Simulation summary

Within r2SCAN meta-GGA, Sn_Bi in tetragonal InBi intermetallic [P4/nmm, no. 129] (1 in every 16 substituted) (remark: doubtful: it relaxed to a cell whose proportions differ from the given one's by over 8%) is found to have a DOS within ~0.4 eV of E_F of 0.325 states/eV per atom. Within HSE06 hybrid DFT, orthorhombic NaSi₆ (sodium silicide) [Cmcm, no. 63] is found to have a DOS within ~0.4 eV of E_F of 0.204 states/eV per atom. Within PBEsol+DMFT, Ge substituting for W in D019 WCo3 [P63/mmc] (1 in 6) is found to have a maximum PM-phase persistent d-shell moment of 0.232 μB and a maximum instantaneous local moment of a d shell of 1.456 μB. Within DFT-LDA, a two-dimensional structure of monoclinic HfTeSe₄ [C2/m, no. 12] (1L nanosheet) (remark: doubtful) is found to have a m_e* of 0.16 m_e. As substituting for Sb in Ga2SbS4 [I4/m] (1 in 4) was studied in DFT-LDA (remark: doubtful: the average over energy may be far from the value at the Fermi level itself, and can even change the other way), where its DOS within ~0.4 eV of E_F equals 0.377 states/eV per atom. Within HSE06 hybrid DFT, the (10-11) surface of MgMn2F6 [R-3] (9.2 Å film) is found to have a net magnetic moment μ of 1.11 Bohr magnetons per atom. Within MACE-MPA-0 (machine-learned potential), trigonal Cd₂Hg₂SSe₃ [P3m1, no. 156] is found to have a single-crystal elastic constant C44 of 11.37 GPa, a Voigt-Reuss-Hill Poisson ratio ν_VRH of 0.354, a polycrystalline longitudinal elastic wave velocity v_l of 3.049 km/s, a shear sound speed (polycrystalline) of 1.449 km/s and a θ_D from elastic constants of 156.8 K. The (001) surface of LaVO4 [I41/a] (11.9 Å film) was studied in DFT (PBEsol), where its electron affinity (EA) equals 3.88 eV. Within BEEF-vdW, monoclinic Ti₃AgAl₄ intermetallic [P2/m, no. 10] is found to have a DOS within ~0.4 eV of E_F of 0.738 states/eV per atom. Within DFT (PBEsol), In2GaBNP3 [P1] (remark: doubtful: the gap is so narrow that the bands may be inverted) is found to have a m_e* of 0.21 m_e. Sb_In in cubic Pd₃In intermetallic [Pm3̄m, no. 221] (1 in every 8 substituted) was studied in PET-MAD-S 1.6 (machine-learned potential), where its substitution energy equals 0.00 eV. the cubic BNbO₄ (110) surface [F4̄3m, no. 216] (film 8.1 angstroms in thickness) was studied in HSE06 hybrid DFT, where its average nearest-neighbor distance equals 1.522 angstrom, its z_max − z_min of the slab's atomic positions equals 7.843 angstrom and its shortest interatomic distance equals 1.255 angstrom. orthorhombic Nb₃GeC [Cmcm, no. 63] was studied in MS-B86bl, where its DOS within ~0.4 eV of E_F equals 0.423 states/eV per atom. the lacunar spinel V₄GeSe₈ (001) surface (film 15.1 angstroms in thickness) was studied in DFT (PBEsol), where its E_vac − E_F equals 4.80 eV. Neutral Biᵢ in trigonal RbKSn₂Bi₂ intermetallic [P3m1, no. 156] (relative to the pure elements, supercell of 24 atoms) was studied in PET-OMat-S (machine-learned potential), where its defect formation energy equals 1.07 eV. Within DFT (PBEsol), InGa3AlP5 [Cm] is found to have a polycrystalline longitudinal elastic wave velocity v_l of 5.992 km/s, a shear sound speed (polycrystalline) of 3.411 km/s and a θ_D from elastic constants of 408.1 K.